According to GGA-PBEsol, BaCuSeF (P4/nmm) (remark: doubtful) has an orientationally averaged effective hole mass (harmonic average) of 0.650 m0.
At the GGA-PBEsol level, Sr2HfPbO6 (P4/mmm) (remark: doubtful) shows an orientationally averaged effective hole mass (harmonic average) of 0.565 m0.
At the GLLB-SC level, a nanosheet of SnMgO2 (biaxial strain ε∥ = +2%) shows an orientationally averaged effective hole mass (harmonic average) of 1.335 m0.
According to vdW-DF-cx, ferroelectric lithium tantalate (remark: doubtful) has an orientationally averaged effective hole mass (harmonic average) of 1.855 m0.